Simulation summary

Formula & Symmetry & Case & Theory & Result \\
\hline
rhombohedral Sb7O6F3 & R3m & - & G0W0 with spin-orbit coupling & computed electronic band gap 3.38 eV \\
orthorhombic CaNbO3 & - & (001) face & r2SCAN & specific surface energy 1.38 J m-2 \\